Calculated properties

rev-vdW-DF2 gives a pseudomorphic Rh overlayer on clean ZrN(100) (remark: the same calculation in r2SCAN+rVV10 missed its lab check on wetting) a film growth energy per atom for ML 1 with unstrained bulk metal as the reference (negative sign = wetting) of 0.84 eV, a formation energy per atom of monolayer 2 relative to the unstrained bulk metal of 0.54 eV, a formation energy per atom of monolayer 3 relative to the unstrained bulk metal of -0.34 eV, a difference in surface energy between the 1 ML-covered and clean substrate, film atoms referenced to the bulk metal of 1.29 J m⁻² and a monolayer binding energy per adatom, relative to atoms in vacuum, for the first ML (> 0 if bound) of 5.27 eV.